Calculated properties

BaTa2Se6 (P-31m) was studied in BLYP, where its calculated band-gap energy equals 1.03 eV.
Within PBEsol+D3(BJ), BSeF (Amm2) is found to have an effective mass of electrons of 0.57 m_e.
PdNi2Zn (P4/mmm) was studied in rMS-RPBEl, where its average volume per atom equals 12.3 Å^3/atom.
Cd2GeTe4 (I-4) was studied in PBEsol, where its elastic constant C13 equals 22.26 GPa, its elastic constant C33 equals 38.40 GPa, its elastic constant C44 equals 18.85 GPa, its Poisson's ratio (Hill) equals 0.283, its isotropic aggregate V_P equals 2.943 km/s and its polycrystalline transverse sound velocity equals 1.619 km/s.
LaPt4Pd (P-6m2) was studied in PBEsol, where its intrinsic resistivity at 300 K equals 23.9 μΩ-cm.
AgLaZnIn2 (I4mm) was studied in r2SCAN, where its average volume per atom equals 23.5 Å^3/atom.
Within PBEsol, MgCdZn4Se6 (Pmm2) is found to have a hole effective mass m_h* harmonically averaged over directions of 0.285 m_e, a polycrystalline shear modulus in the Voigt-Reuss-Hill approximation of 22.71 GPa, an isotropic Young's modulus in the Voigt–Reuss–Hill (VRH) scheme of 60.42 GPa, a Poisson's ratio (Hill) of 0.330 and an isotropic aggregate V_P of 4.209 km/s.
Within MS-B86bl, Cu2ZnCl4 (P-42m) is found to have an effective mass of electrons of 0.38 m_e.
Within WC, ZrW2Si6 (C222) is found to have an E_form of -0.43 eV/atom.
Within r2SCAN, rock-salt BaTe (biaxially strained by +0.75% in the (001) plane) is found to have a density of 4.932 g/cm^3, an average nearest-neighbor distance ⟨d_NN⟩ of 3.524 Å, a shortest Ba–neighbor distance in the first coordination shell of 3.524 Å, a maximum distance from Ba to its first-shell neighbors of 3.557 Å and a strain perpendicular to the (001) plane of -0.198 %. As measured, unstrained BaTe (Fm-3m) has a density of 5.13 g/cm³ (298 K).
Within LDA, HfTiSi2S8 (I-4m2) (remark: doubtful) is found to have a direction-averaged optical dielectric constant of 11.43 and a n_∞ (orientational average) of 3.380.
Hg2SnSiP4 (I-4) was studied in r2SCAN, where its E_form equals -0.06 eV/atom.
BaCu2 (Fd-3m) was studied in PET-OMAD-S (machine-learned potential), where its isotropic aggregate V_P equals 2.741 km/s, its polycrystalline transverse sound velocity equals 0.943 km/s and its Debye temperature Θ_D from the average sound velocity equals 117.7 K.
Within SCAN, ordered ScMg0.5Zn0.5 (P4/mmm) (remark: doubtful: it includes the strain energy of another functional's geometry) is found to have an E_form of -0.26 eV/atom.
Co3Rh (Pm-3m) was studied in r2SCAN, where its average DOS within approximately ±0.2 eV of the Fermi level equals 0.783 states/eV per atom, its Fermi velocity averaged over the Fermi surface equals 4.335 10⁵ m/s, its spin polarization P close to the Fermi level equals -58.99 % and its maximum site-projected spin moment equals 2.093 μB.
Within PBEsol, Ti2AlN MAX phase (under +2.25% shear between [0001] and [11-20]) is found to have an intrinsic resistivity at 300 K of 18.5 μΩ-cm. In experiments on unstrained Ti2AlN (P63/mmc), the resistivity is 25 μΩ cm (300 K, residual resistivity ratio 8.6).